DFT results

compound  space group  system  method  remark  result
Li2Ag2PF  P4mm, no. 99  pressure: 10 GPa  LDA  -  near-Fermi-level density of states (DOS, window half-width ≈ 0.2 eV) 0.341 states/eV per atom
InZr2S3  P-3m1, no. 164  -  LDA  -  near-Fermi-level density of states (DOS, window half-width ≈ 0.2 eV) 0.486 states/eV per atom
InCo2Sb  P2_1, no. 4  -  r2SCAN  doubtful: the average over energy may be far from the value at the Fermi level itself, and can even change the other way  near-Fermi-level density of states (DOS, window half-width ≈ 0.2 eV) 0.550 states/eV per atom
Zr2Sn2CGe3  R3m, no. 160  -  r2SCAN  -  near-Fermi-level density of states (DOS, window half-width ≈ 0.2 eV) 0.334 states/eV per atom
In2O  Pn-3m  -  PBEsol  -  near-Fermi-level density of states (DOS, window half-width ≈ 0.2 eV) 0.526 states/eV per atom; c44 -11.79 GPa
NbSrPS6  P312, no. 149  -  RPBE  doubtful  near-Fermi-level density of states (DOS, window half-width ≈ 0.2 eV) 0.108 states/eV per atom
La3Si7  Cmmm, no. 65  -  PBE+D3(BJ)  -  near-Fermi-level density of states (DOS, window half-width ≈ 0.2 eV) 0.507 states/eV per atom
PdZrHfP  P2_1/m, no. 11  -  PBEsol  -  near-Fermi-level density of states (DOS, window half-width ≈ 0.2 eV) 0.681 states/eV per atom
rock-salt zirconium(IV) carbide  Fm-3m, no. 225  -  LDA  -  near-Fermi-level density of states (DOS, window half-width ≈ 0.2 eV) 0.152 states/eV per atom; average electron speed at the Fermi level 5.581 10⁵ m/s
CuAl2  I4/mmm, no. 139  pressure: 12 GPa  r2SCAN  -  near-Fermi-level density of states (DOS, window half-width ≈ 0.2 eV) 0.349 states/eV per atom
TiPdZn2  Fm-3m  +0.8% uniaxial strain along [110]  LAK  -  near-Fermi-level density of states (DOS, window half-width ≈ 0.2 eV) 0.460 states/eV per atom; average electron speed at the Fermi level 3.217 10⁵ m/s
FeMn  P4/nmm, no. 129  -  r2SCAN  -  near-Fermi-level density of states (DOS, window half-width ≈ 0.2 eV) 0.873 states/eV per atom; average electron speed at the Fermi level 2.495 10⁵ m/s; spin polarisation in the vicinity of the Fermi level 46.37 %; maximum spin magnetic moment on a single atom 2.485 μ_B
Nb2CN  P3m1  -  r2SCAN  -  near-Fermi-level density of states (DOS, window half-width ≈ 0.2 eV) 0.641 states/eV per atom
NbVO4  Cmmm, no. 65  -2.4% axial strain in the [100] direction  PBEsol  -  near-Fermi-level density of states (DOS, window half-width ≈ 0.2 eV) 0.662 states/eV per atom; spin polarisation in the vicinity of the Fermi level 85.78 %; maximum spin magnetic moment on a single atom 1.533 μ_B; strain energy per atom 9.456 meV/atom; axial stress under uniaxial loading (tensile positive) -10.04 GPa
CoAl  Pmm2  started as Pm  PBEsol  -  near-Fermi-level density of states (DOS, window half-width ≈ 0.2 eV) 0.796 states/eV per atom; spin polarisation in the vicinity of the Fermi level -42.51 %; maximum spin magnetic moment on a single atom 1.270 μ_B
MoWZr2N4  Cm, no. 8  -  PBEsol  -  near-Fermi-level density of states (DOS, window half-width ≈ 0.2 eV) 0.304 states/eV per atom